Calculated properties

Crystal	Space group	Method	Remark	Energy of formation [eV/atom]	expt.
WZnAl2	I-4m2	PBEsol	-	-0.1	-
Li3Al2GaS6	Cm	HSE06	-	-1.2	-
CrGaSe3	Cmc21	vdW-DF2	-	-0.5	-
MgSnGe2O7	C2	SevenNet-0+D3(BJ) (machine-learned potential)	-	-2.0	-
SrTa2O6	P-31m	LDA	doubtful: it includes the strain energy of another functional's geometry	-3.3	-
Ga2ScAlO6	R3	MACE-MPA-0 (machine-learned potential)	-	-2.7	-
Ca4N2ClI	R-3m	SOGGA	doubtful: it includes the strain energy of another functional's geometry	-1.5	-
MgSc2Zn	P4/mmm	OFR2	doubtful: it includes the strain energy of another functional's geometry	-0.2	-
NiF5	C2/c	LDA	-	-1.4	-
Pb4Cd2S3Se3	C2/m	PBEsol	-	-0.5	-
Ti2Ru4PtAl3	R3m	r2SCAN+SOC	doubtful: it includes the strain energy of another functional's geometry	-0.9	-
Hf4NbMoC2N4	P1	r2SCAN+SOC	doubtful: it includes the strain energy of another functional's geometry	-1.2	-
Ag2TaPO6	C2/m	r²SCAN	doubtful: it includes the strain energy of another functional's geometry	-2.0	-
La2SnO5	Pbam	PBEsol+D3	-	-3.0	-
Ge2SbTeSe2	Pm	r²SCAN	doubtful: it includes the strain energy of another functional's geometry	-0.1	-
InAl3As3Sb	P3m1	GAM	doubtful: it includes the strain energy of another functional's geometry	0.2	-
LaNbO4	I41/a	SevenNet-l3i5 (machine-learned potential)	-	-3.1	-
MoCo2	P63/mmc	MS1	doubtful: it includes the strain energy of another functional's geometry	0.1	-
NaPSe3	P-1	HSE06	-	-0.5	-
Zr8SnSi3Ge4	Cm	r²SCAN	-	-0.8	-
Pb2SSe	Cmmm	r²SCAN	-	-0.7	-
RhPd5	P4/mmm	SevenNet-l3i5 (machine-learned potential)	-	0.0	-
Ta3Al	Cmcm	r2SCAN+SOC	-	-0.2	Ta3Al (phase not stated): formation enthalpy = -37.2 kJ/mol (298 K, Knudsen effusion mass spectrometry)
V9Te8	P1	r²SCAN	doubtful: it includes the strain energy of another functional's geometry	-0.4	-